| compound | symmetry | case | method | remark | hole capture cross section by direct multiphonon emission at 300 K for the defect in charge state +1 [cm²] |
|---|---|---|---|---|---|
| beta-gallium(III) oxide | C2/m | H at an interstitial site next to a vacancy on the Ga sublattice, Ga site in a shell of 4 O, mean radius 1.84 Å, charge states +2 and +1 with net moments of 2 μB and 1 μB respectively | r2SCAN + one-dimensional multiphonon theory with HSE06 coupling | the same atoms are lower as another defect; one vibration describes it poorly; the host also self-traps holes; from an extrapolated curve; the repulsion is overstated; such values missed their lab check badly, and real capture can be far faster | 3e-24 |